DFT results

- SiBCN (amorphous, 8 at% H, model formula Si$_{28}$B$_{24}$N$_{54}$C$_8$H$_{10}$), reaction Si-N + CH3OH → Si-OCH3 + H-N of one molecule with one Si-N bond, at one 1.75 Å bond picked as typical, with the attacked Si bonded to 4 N, and the leaving N to 3 Si at angles of 99° and 125° to the bond: r2SCAN+rVV10 (remark: this method missed its lab check on reaction energies; the glass is a bond-switching model; other bonds change too; this glass's gap and easiest reactions may be those of defects; the attacked bond doesn't fully break) product-state energy with the free molecule plus empty glass as the zero of energy (negative = more stable) 2.71 eV
- second transition state in the aqueous cleavage of the Si-O bond of Si(CH3)2(OH)-OSiH3 (a cluster model of a low-k organosilicate) by F⁻ with NH4⁺, 3 further explicit waters, etchant at 1 mol/L, its parts already together, associative path; at this point: Si-O breaks: ωB97M-V/SMD//B3LYP-D4 Si(central)–O(leaving) Wiberg index 0.23, q$_{IAO}$(central Si) 1.72 e, IAO atomic charge on the departing O atom -1.03 e
- O vacancy near the amorphous Al$_2$O$_3$/amorphous SiO$_2$ interface, 2.6 Å into the amorphous Al2O3 from interface 1, total charge 0, reaction: the O vacancy + H2 → 2 H on its cations: HISS (remark: one path at one site in one model; not checked against measurements) ΔE‡ (forward) 0.41 eV, reverse reaction barrier 2.63 eV, energy of reaction (final minus initial state) -2.22 eV
- parallel bilayer of MgBr2 on GaSe in AbbA AbC stacking, sites lettered from the bottom, anions in capitals, strained to a common lattice: HSE06-D3(BJ) on r2SCAN+rVV10 geometries (remark: not checked against measurements) out-of-plane potential difference (top minus bottom, in vacuum) 31.5 mV
- aluminium nitride (AlN), platinum at the aluminum position ($\mathrm{Pt_{Al}}$), charge +1, 2 unpaired electrons, no free-carrier scattering, 1e20 defects/cm³, averaged over directions: PBEsol (partly with r2SCAN force constants) + T-matrix and Boltzmann transport (remark: the same calculation in r2SCAN missed its lab check on dopants that give free carriers; the defect's scattering is probably a little low; leaves out scattering by the defect's spin or reorientation) phonon thermal conductivity k$_{ph}$ at 300 K for a Casimir length of 20 nm 26.8 W m-1 K-1, phonon thermal conductivity k$_{ph}$ at 300 K for a Casimir length of 100 nm 52.7 W m-1 K-1, phonon thermal conductivity k$_{ph}$ at 300 K for a Casimir length of 1000 nm 75.6 W m-1 K-1
- bare (111)-oriented nickel surface, ordered monolayer of the thiol C10H5F17S (R-SH → RS* + ½ H2, R = 1H,1H,2H,2H-perfluorodecyl), 2.75 molecules per nm², 1 per cell: rev-vdW-DF2 (remark: this kind of calculation missed its lab check; such tilts were far too large) tail tilt angle θ from the surface normal 47 deg
- C-type yttrium(III) oxide, complex formed by germanium at the yttrium position and fluorine at the oxygen position ($\mathrm{Ge_{Y}}$–$\mathrm{F_{O}}$), charge +2, on the Y site with 6 O at 2.25 to 2.33 Å, atom: O with 1 Ge at 1.80 Å and 3 Y at 2.41 to 2.46 Å, 1.8 Å from the defect: HSE06 ΔSCF on r2SCAN geometries (remark: such values missed their lab check) O 1s core-electron binding energy shift (ΔCEBE) relative to the pristine lattice 1.73 eV
- a-InGaZnO (In:Ga:Zn = 1:1:4), O atom (bonded to 1 In, 1 Ga and 2 Zn at 1.85 to 2.09 Å), defect-free, quenched sample 6: LAK on r2SCAN geometries (remark: such values missed their lab check; a learned potential made the glass) ¹⁷O quadrupolar coupling constant C_Q 2.19 MHz
- the reaction HCOOH* → CHOH* + O* on Rh(111) precovered with 2.5 Me-amd per nm², 1.57 nm² cell, Me-amd: N,N'-dimethylacetamidinate: r2SCAN+rVV10//rev-vdW-DF2 (remark: the same calculation in rev-vdW-DF2 missed its lab check on clean surfaces' barriers; the barrier may be too high, as the path starts above the reactants' lowest state; any barrier to entering the layer is left out; the slab's lower magnetic state isn't used) energy of the activated complex relative to the reactant in the gas phase -0.02 eV
- reaction Ti(N(CH3)2)2Cl2* + H* → Ti(N(CH3)2)Cl2* + HN(CH3)2* on Si-terminated C49-TiSi2(021) (axes a < c < b): optB88-vdW//rev-vdW-DF2 (remark: this method puts whole depositions too far uphill) ΔE of reaction with adsorbates at infinite separation 0.11 eV
- hydroxylated (0001)-oriented α-Al$_2$O$_3$ slab with 5.1 singly coordinated and 5.1 bridging OH groups per nm², C atom (bonded to 3 H and C; 1.8 Å above the adsorbate-free surface's top heavy atom) of intact adsorbed acetylacetone (enol), coverage 0.73 per nm²: r2SCAN ΔSCF on r2SCAN+rVV10 geometries (remark: a bond of the surface opens) C 1s binding energy (referenced to the vacuum level of the adsorbate-free surface, calibrated to one measured line) 291.34 eV
- ZrSiO4 in I41/amd, Li on Si's site: r2SCAN with HSE06 band edges + a polaron self-interaction correction (remark: an unsure finite-size correction; the host's gap may be too narrow; the carriers probably lie mostly on the host's atoms) ε(−2/−3) − E$_v$ 2.18 eV, E$_c$ − ε(−2/−3) 4.27 eV